{"formula": "trigonal Ca₄Pd₂Ag₃", "sg": "P3̄m1", "xc": "r2SCAN", "Ca 3d projected DOS at the Fermi level (states/eV per Ca atom)": 0.37, "Pd 4d projected DOS at the Fermi level (states/eV per Pd atom)": 0.094, "Ag 4d projected DOS at the Fermi level (states/eV per Ag atom)": 0.027}
{"formula": "orthorhombic CaAg₂Sn", "sg": "Pmmn", "xc": "r2SCAN", "Re(ε) at 633 nm": -9.9, "ε_2 at 633 nm": 27}
{"formula": "monoclinic silver antimony disulfide", "sg": "P2₁/m", "xc": "r2SCAN+rVV10", "number of electrons in occupied 4d states per Ag atom": 9.8, "barycentre of the filled part of the Ag 4d band referenced to the valence band edge E_v [eV]": -3.82, "number of electrons in occupied 5s states per Sb atom": 1.8, "barycentre of the filled part of the Sb 5s band referenced to the valence band edge E_v [eV]": -8.61, "number of electrons in occupied 5p states per Sb atom": 2.4, "number of electrons in occupied 3p states per S atom": 4.7}
{"formula": "SmAuGe", "sg": "P63mc", "xc": "r2SCAN", "shear modulus μ [GPa]": 44.7, "elastic modulus [GPa]": 116, "Poisson's coefficient ν": 0.30, "D_calc [g cm⁻³]": 10.6, "K [GPa]": 87.3, "elastic anisotropy index Aᵁ": 0.81}
{"formula": "trigonal CaNdInBr₆", "sg": "P3̄1c", "xc": "r2SCAN+rVV10 shifted to the HSE06 gap", "long-wavelength refractive index": 1.91, "ε_∞": 3.67, "refractive index n (λ = 589 nm)": 1.99, "birefringence in the long-wavelength limit": 0.013, "refractive-index anisotropy at 589 nm": 0.011, "Abbe number V_d": 17}
{"formula": "rhombohedral Sr₂Pt₆SiP", "sg": "R3̄m", "xc": "r2SCAN", "intensity reflection coefficient at 450 nm [%]": 48, "intensity reflection coefficient at 550 nm [%]": 49, "intensity reflection coefficient at 633 nm [%]": 48, "intensity reflection coefficient at 650 nm [%]": 48}
{"formula": "rhombohedral SrAu₉Sn₂", "sg": "R3̄m", "xc": "r2SCAN", "number of electrons in occupied 5d states per Au atom": 9.8, "band center ε_5d − E_F of occupied Au states [eV]": -4.53, "number of electrons in occupied 5s states per Sn atom": 1.8, "band center ε_5s − E_F of occupied Sn states [eV]": -6.56, "number of electrons in occupied 5p states per Sn atom": 2.6, "band center ε_5p − E_F of occupied Sn states [eV]": -3.34}
{"formula": "tetragonal NdMg₁₂", "sg": "I4/mmm", "xc": "r2SCAN", "Nd 5d projected DOS at the Fermi level (states/eV per Nd atom)": 1.17}